DFT results

AlCo2Nb [P4/mmm] | GGA-PBE | lowest optical phonon at the zone centre (negative if imaginary): 161.9 cm⁻¹